Simulation summary

DFT-PBEsol run on TaMnNi5Rh [Pmmm], -1.6% uniaxial strain along [010] finished: density of states within about 0.2 eV of the Fermi level = 0.775 states/eV per atom, spin polarisation near the Fermi level = 6.01 %, largest spin moment on one atom = 3.291 μB, energy relative to the unstrained cell = 2.986 meV/atom, uniaxial stress, positive in tension = -5.014 GPa
DFT-r2SCAN run on BaCa2Sn [Cmcm], +1.6% biaxial strain in the (001) plane finished: density of states within about 0.2 eV of the Fermi level = 0.317 states/eV per atom, energy relative to the unstrained cell = 2.048 meV/atom, mean in-plane stress, positive in tension = 0.506 GPa
DFT-PBEsol run on NiCuPt [Imma], at 4.5 GPa finished: density of states within about 0.2 eV of the Fermi level = 1.243 states/eV per atom, spin polarisation near the Fermi level = -55.18 %, largest spin moment on one atom = 0.455 μB
DFT-r2SCAN run on Ba2SrMnO6 [Fm-3m] finished: density of states within about 0.2 eV of the Fermi level = 0.929 states/eV per atom, spin polarisation near the Fermi level = 99.53 %, largest spin moment on one atom = 2.284 μB
EV93 run on GdNi2P2 [I4/mmm] finished: density of states within about 0.2 eV of the Fermi level = 0.331 states/eV per atom, spin polarisation near the Fermi level = 0.34 %, largest spin moment on one atom = 6.742 μB
MVS run on CaWMnP2 [I-4m2] finished: density of states within about 0.2 eV of the Fermi level = 0.475 states/eV per atom, spin polarisation near the Fermi level = -16.24 %, largest spin moment on one atom = 3.128 μB
optB88-vdW run on Co2AgCu3Al2 [R3m] finished: density of states within about 0.2 eV of the Fermi level = 0.738 states/eV per atom, spin polarisation near the Fermi level = -26.48 %, largest spin moment on one atom = 0.619 μB
DFT-PBEsol run on Ta4Pd [I4/m], at 7.5 GPa finished: density of states within about 0.2 eV of the Fermi level = 0.862 states/eV per atom
DFT (LDA) run on TlInTe [C2/m], on the lattice of TlInSe finished: density of states within about 0.2 eV of the Fermi level = 0.288 states/eV per atom
DFT-r2SCAN run on RhAu [I41/amd], on the lattice of RhNi finished: density of states within about 0.2 eV of the Fermi level = 1.310 states/eV per atom, mean Fermi velocity = 3.293 10⁵ m/s
DFT-r2SCAN run on tantalum disilicide [C2/m], -3% uniaxial strain along [001], other dimensions held finished: density of states within about 0.2 eV of the Fermi level = 0.530 states/eV per atom, energy relative to the unstrained cell = 11.97 meV/atom, uniaxial stress, positive in tension = -8.037 GPa
DFT-r2SCAN run on Ni3In2 [P-3m1] finished: density of states within about 0.2 eV of the Fermi level = 0.787 states/eV per atom, shear modulus (Hill average) = 23.35 GPa, Young's modulus (Hill average) = 66.02 GPa, elastic constant C11 = 172.9 GPa, elastic constant C12 = 128.4 GPa, elastic constant C13 = 88.36 GPa